adsorption of CH₄ on fluorinated wurtzite ZnO(0001) carrying 5.6 bridging F per square nanometre, molecularly adsorbed at 0.92 per nm² by rev-vdW-DF2//r2SCAN+rVV10 (remark: not checked against measurements; the slab has an unscreened polarization field) → E_ad (negative values indicate attraction to the surface) -0.23 eV
bare Ir(111), band of the antisymmetric Ge-H stretch of GeH3 bonded to Ir (one mode per cell) at the reacting site after the step GeH4 → GeH3* + H*, 1.0 nm² cell by r2SCAN+rVV10 (remark: not checked against measurements; the product may have lower forms) → infrared intensity I_⊥ (per cell, field perpendicular to the surface plane) 0.3 km/mol